orthorhombic LuRhAl (Pnma, #62) | r2SCAN | ρ_a(300 K): 35 micro-ohm cm | electrical resistivity along the b axis at 300 K: 25 micro-ohm cm | ρ_c(300 K): 110 micro-ohm cm
trigonal Nb₃Br₈ (P3̄m1, #164) | r2SCAN+rVV10 | E_f: -1.12 eV per atom
triclinic C₁₀H₈ClCuN₂S (P1̄, #2) | HSE06 | optical permittivity ε_opt: 3.40 | refraction index: 1.84 | Δn: 0.266 | below-gap reflectance: 0.088 | electronic polarisability: 26.4 Å³ per formula unit
monoclinic Y₂MgVO₆ (P2₁/c, #14) | r2SCAN+U | RMS atomic displacement (V, a axis, 298 K): 0.059 Å | r.m.s. amplitude of vibration of vanadium parallel to the b axis at 298 K: 0.058 Å | rms displacement of V along c at 298 K: 0.059 Å | RMS atomic displacement (O, a axis, 298 K): 0.074 Å | r.m.s. amplitude of vibration of oxygen parallel to the b axis at 298 K: 0.072 Å | rms displacement of O along c at 298 K: 0.074 Å